First-principles data

Within r2SCAN, HoNiGe2 [No. 63] is found to have an ε″ (interband, 3 eV) of 13 and an ε″ (interband, 5 eV) of 11. Within r2SCAN, Ag12Al3Sn [P4/mmm] is found to have an ε″ (interband, 3 eV) of 7.5 and an ε″ (interband, 5 eV) of 4.5.